formula; case; method; remark; shortest edge of the pseudocubic cell [Å]; middle edge of the pseudocubic cell [Å]; longest edge of the pseudocubic cell [Å]
P42/nmc tetragonal Hf0.5Zr0.5O2 containing 12.5% tin on the metal sites; stress-free, one quasi-random Hf14Zr14Sn4O64 cell; DFT (PBEsol); not checked against measurements; 5.068; 5.072; 5.226
tetragonal P42/nmc phase of Hf0.5Zr0.5O2 with Al (6.25% of cation sites) and Si (3.12% of cation sites), charge-balanced by vacancies on 1.56% of the O sublattice; stress-free, one quasi-random Zr15Hf14Al2SiO63 cell; DFT (PBEsol); "not checked against measurements; the tetragonal cell is distorted, and is tetragonal only on average"; 5.035; 5.058; 5.185
charge-compensated W-doped monoclinic HfO2 (P21/c) with W on 6.25% of the metal sites and metal vacancies on 3.12% of the metal sites; stress-free, one quasi-random Hf29W2O64 cell; DFT (r2SCAN); not checked against measurements; 5.104; 5.176; 5.264
P42/nmc tetragonal Hf0.5Zr0.5O2, Cr on 18.8% of cation sites, compensating O vacancies on 4.69% of O sites; stress-free, one quasi-random Hf13Zr13Cr6O61 cell; r²SCAN+rVV10; "not checked against measurements; the tetragonal cell is distorted, and is tetragonal only on average"; 5.041; 5.046; 5.167